With PBE+D3, we obtain for the (010) surface of Ga2AlAs3 (space group Imm2) (6.0 Å film) a CBM depth below vacuum of 4.9 eV.

Calculations on the (001) surface plane of FeB-type TiSi (film thickness 7.5 Å) with PBEsol yield a vacuum work function of 4.1 eV.

With HSE06, we obtain for Zn_Sb in a sheet of BiSbSeTe2 (25% Zn doping) a calculated largest energy gap near the Fermi level of 1.104 eV and a calculated gap between the highest occupied and lowest unoccupied levels of 0.000 eV.

Calculations on HfZr2NbTi4Si8 (space group Pmm2) with PET-OMat-S (machine-learned potential) (remark: doubtful: the cell and its end members may not have kept one structure) yield a ΔE_mix vs. Pmm2 Zr3NbTi4Si8 and Pmm2 Hf3NbTi4Si8 of 0.449 meV/atom.

With PBEsol, we obtain for the (100) surface plane of TiSiGe (space group C2/m) (film thickness 6.9 Å) a vacuum work function of 4.3 eV.

Calculations on O_F (1-fold site) in TlAlF4 (space group P4/mmm) (12.5% O doping) with HSE06 yield a calculated largest energy gap near the Fermi level of 3.039 eV, a calculated gap between the highest occupied and lowest unoccupied levels of 0.000 eV, a net magnetic moment of the simulation cell (spin only) of 1 μ_B and a largest atomic spin magnetic moment of 0.658 μ_B.

With r²SCAN, we obtain for S_N (site 2 of 7) in Y3Sc2Al2N7 (space group R3m) (1/21 substitution) (remark: doubtful) a ΔE_sub of 0.3 eV.

With MEAM (force field), we obtain for Co3Pd2 (space group C2/m) (remark: without LO-TO splitting) a highest Γ-point phonon frequency of 309 1/cm.

Calculations on an isolated sheet of In2SeS (space group R3m) (4-layer) with r²SCAN (remark: doubtful) yield an IP of 5.6 eV.

Calculations on InAlSb2 (space group R3m) with HSE06@PBE yield a calculated lowest direct band-gap energy E_dir of 1.086 eV.

Calculations on the (100) surface plane of IrPdSi2 (space group Pmn2_1) (film thickness 8.7 Å) with r2SCAN+rVV10 (remark: doubtful: it includes the strain energy of another functional's geometry) yield an E_surf of 2.3 J/m2.

Calculations on ScAlO3 (space group R32) with B3LYP yield a calculated largest energy gap near the Fermi level of 6.515 eV and a calculated gap between the highest occupied and lowest unoccupied levels of 6.515 eV.

Calculations on PtCoCu4Ni2 (space group P4/mmm) with BLYP yield a density of states N(E) averaged over approximately EF ± 0.4 eV of 1.108 states/eV per atom, a spin polarisation of the electronic states near the Fermi level of -48.02 % and a largest atomic spin magnetic moment of 1.665 μ_B.

With MS2, we obtain for CuAu-ordered Ga2AsP a ΔE_mix vs. F-43m GaP and F-43m GaAs of 7.673 meV/atom.

Calculations on Sn2Ge4TeSe5 (space group P1) with SevenNet-l3i5 (machine-learned potential) yield a ΔE_mix vs. Cm SnGe2Te3 and Cm SnGe2Se3 of 2.848 meV/atom.

With PBE, we obtain for the (0001) surface plane of alpha-quartz GeO2 (film thickness 7.7 Å) a CBM depth below vacuum of 5.6 eV.